Calculated properties

PBE+D3(BJ) gives orthorhombic Cu₂SrO₃ (Pmmn) a computed band gap of 0.0 eV.
WC gives the (100) surface of B19 WIr (Pmma) (4.4 Å film) a D(E) averaged from about 0.2 eV below to about 0.2 eV above EF of 0.880 states/eV per atom.